Simulation summary

Calculations on W2V2S5Te3 (Pm) with DFT-LDA yield a heat of formation of -0.73 eV/atom.

With GGA-PBEsol, we obtain for Ga2Se2Te (I41md) a heat of formation of -0.47 eV/atom.

Calculations on Rb2Li4Br5Cl (C2) with MS1 (remark: doubtful: it includes the strain energy of another functional's geometry) yield a heat of formation of -1.80 eV/atom.

With GGA-PBEsol, we obtain for NiMoB2 (Pnma, #62) a heat of formation of -0.45 eV/atom.

With BEEF-vdW, we obtain for Sr4Zn2Sb3P (Cm) (remark: doubtful: it includes the strain energy of another functional's geometry) a heat of formation of -0.85 eV/atom.

With DFT-LDA, we obtain for InZnZr2 (P4/mmm, #123) (remark: doubtful: it includes the strain energy of another functional's geometry) a heat of formation of -0.32 eV/atom.

With r²SCAN, we obtain for TiZr2GeO8 (Imm2, #44) a heat of formation of -3.06 eV/atom.

Calculations on CuNi2Fe3 (C2, #5) with rVV10 (remark: doubtful: it includes the strain energy of another functional's geometry) yield a heat of formation of 0.08 eV/atom.

Calculations on LaAuSi (P63/mmc) with r²SCAN yield a heat of formation of -0.95 eV/atom.

Calculations on In2AgSbTe2 (Cmc21, #36) with r²SCAN+D4 (remark: doubtful: it includes the strain energy of another functional's geometry) yield a heat of formation of -0.23 eV/atom.

Calculations on NiLa2Sb (Pnma, #62) with GGA-PBEsol yield a heat of formation of -0.81 eV/atom.

Calculations on InAl2As2Sb (I-4m2) with HSE yield a heat of formation of -0.40 eV/atom.

Calculations on Al8N4AsP3 (Cm) with SevenNet-l3i5 (machine-learned potential) yield a heat of formation of -0.73 eV/atom.

With rVV10, we obtain for a 2D form of TaHfS2Se2 (Cm, #8) (1L) a heat of formation of -1.09 eV/atom.

Calculations on Zn2Rh4Sr3 (C2/m, #12) with MS-PBEl (remark: doubtful: it includes the strain energy of another functional's geometry) yield a heat of formation of -0.26 eV/atom.

With r²SCAN+D3(BJ)-ATM, we obtain for Zn2MgS2Se (Imm2, #44) a heat of formation of -1.16 eV/atom.